Crystal	Space group	Case	Theory	Remark	Hole effective mass m_h* harmonically averaged over directions [m_0]
AuCl3	P21/c	at 8 GPa	HSE06+D3(BJ)	doubtful	1.514
K8NaLi3As4	Imm2	on the lattice of K8NaLi3P4	DFT (PBEsol)	-	0.745